Calculated properties

WC run on WGeSi (Cmcm), +2% biaxial strain in the (010) plane (remark: doubtful) finished: density of states within about 0.2 eV of the Fermi energy = 0.151 states/eV per atom
SCAN run on orthorhombic Ag-Au-Bi compound AgAuBi2 (Immm), on the lattice of AgInBi2 finished: density of states within about 0.2 eV of the Fermi energy = 0.473 states/eV per atom, average electron speed at the Fermi level = 7.854 10⁵ m/s
GGA-PBE run on cubic Ta-Pd compound TaPd5 (F-43m), on the lattice of HfPd5 finished: density of states within about 0.2 eV of the Fermi energy = 0.542 states/eV per atom
DFT-LDA run on orthorhombic SrRuO3 (SRO) (Cmcm) (remark: doubtful) finished: density of states within about 0.2 eV of the Fermi energy = 0.538 states/eV per atom
r2SCAN meta-GGA run on HfNbC2 (P-6m2) finished: density of states within about 0.2 eV of the Fermi energy = 0.596 states/eV per atom, average electron speed at the Fermi level = 3.204 10⁵ m/s
LDA (VWN) run on rhombohedral Co-Pd compound Co3Pd (R-3m) finished: density of states within about 0.2 eV of the Fermi energy = 1.136 states/eV per atom, average electron speed at the Fermi level = 2.970 10⁵ m/s, near-EF spin polarization = -69.63 %, maximum local spin moment = 1.740 μ_B
optB88-vdW run on rhombohedral ZrSeTe (R3m), on the lattice of MoSeTe finished: density of states within about 0.2 eV of the Fermi energy = 0.944 states/eV per atom, average electron speed at the Fermi level = 2.868 10⁵ m/s
rev-vdW-DF2 run on Al2B2N3As (R3m), at 1 GPa finished: density of states within about 0.2 eV of the Fermi energy = 0.098 states/eV per atom